First-principles data

According to GGA-PBEsol, tetragonal ordered CaCl0.4Br1.6 (P4/n, no. 85) has a density of 3.802 g/cm3, a mean distance to the closest neighbouring atom of 2.890 angstrom, a lattice constant a of 10.93 angstrom, a cell parameter along the c axis of 6.662 angstrom and a mean distance d_avg of the 8 nearest atoms from the Ca site of 2.997 angstrom.

According to MACE-MPA-0 (machine-learned potential), PtPdGeSi (Pmn21) (remark: without LO-TO splitting) has an ω_max(Γ) of 340 cm^-1.

At the GGA-PBEsol level, hexagonal Ag2InSn (P-6m2, no. 187) (remark: doubtful: it includes the strain energy of another functional's geometry) shows a formation energy from the elements of 0.06 eV atom⁻¹.

According to GGA-PBEsol, defect chalcopyrite zinc thiogallate (I-4, no. 82) has a density of 3.880 g/cm3, a mean distance to the closest neighbouring atom of 2.290 angstrom, a lattice constant a of 5.255 angstrom, a cell parameter along the c axis of 10.32 angstrom and a mean distance d_avg of the 3 nearest atoms from the S site of 2.299 angstrom. As measured, it has a density of 3.8 g/cm³ (defect chalcopyrite, structure assignment uncertain) and a = 5.274, c = 10.44 Å (defect chalcopyrite, 298 K, structure uncertain).

According to CHGNet 0.3.0 (machine-learned potential), monoclinic ordered Ge0.25Si0.75O2 (C2/m, no. 12) ((100) in-plane biaxial strain of +0.5%) has an atomic volume of 8.5 Å³ per atom.

According to SevenNet-l3i5 (machine-learned potential), ScVZn2 (P4/mmm) has a lowest zone-center optical phonon frequency (negative if imaginary) of 159.9 cm^-1.

According to LDA, Sb3AsSe3 (R3m) (+2.4% uniaxial strain along [1-100], other dimensions held) (remark: doubtful) has a directionally averaged hole effective mass (harmonic mean) of 0.733 m₀.

According to PET-OMat-S+D3(BJ) (machine-learned potential), Sc4InN5 (C2/m) (-0.8% uniaxial strain along [001]) has an atomic volume of 11.5 Å³ per atom.